First-principles data

ZrO2 in the tetragonal P42/nmc phase with 6.25% strontium and 12.5% niobium substitution on the cation sublattice (fully relaxed Zr26Nb4Sr2O64 supercell, one special quasi-random structure) was studied in r2SCAN+rVV10 (remark: this method missed its lab check; the tetragonal cell is distorted, and is tetragonal only on average; linear only in small fields), where its mean strain-clamped static permittivity, electronic plus ionic equals 40.6, its lowest eigenvalue of the clamped static dielectric tensor equals 19.6, its intermediate principal static dielectric constant at constant strain equals 47.9 and its greatest principal value of the static relative permittivity tensor at zero strain change equals 54.4.
Within DD-PBE0 on HSE06 geometries, the Cl-Mg pair (Cl_O–Mg_Zr) in baddeleyite (zirconium dioxide) (charge -2, spin 1/2, on the O site with 3 Zr at a mean 2.09 Å, about C1 symmetry, nucleus: Zr with 7 O at 2.05 to 2.29 Å, 3.29 Å from the atom with the most spin) (remark: hardly checked against measurements for such a metal; much of the isotropic part may be the PAW potential's error; the isotropic part is numerically unsure by about 3 MHz; the orbital term is left out, and may be large; the isotropic part lacks core polarization) is found to have an isotropic component of the ⁹¹Zr hyperfine tensor of 8.75 MHz.
Within r2SCAN+rVV10, the band of the O-H stretch of hydrogen-bonded OH bonded to Si (one mode per cell) at the reacting site after the step Ta-O-H* + HfCl4 → Ta-O-HfCl3* + HCl (earlier: TaCl5 binds at O-H and loses Cl as HCl, then H2O replaces the grafted group's Cl with OH, releasing HCl (four times)) on hydroxylated (101) face of α-cristobalite SiO2 with 4.9 OH nm⁻² present as single silanols (cell covering 1.6 square nanometres) (remark: such values missed their lab check in r2SCAN+rVV10; the product may have lower forms; rough for a hydrogen-bonded group) is found to have a fundamental frequency in the Morse oscillator model of 3248 cm⁻¹.
Within PBE0-D3(BJ)//ωB97X-D3(BJ), the gas-phase dissociative ionization e⁻ + HfCl3(hmds) → HfCl2(hmds) + Cl⁺ + 2 e⁻ (hmds: bis(trimethylsilyl)amido) (remark: not checked against measurements) is found to have a reaction threshold energy from thermochemistry at 0 K of 18.17 eV.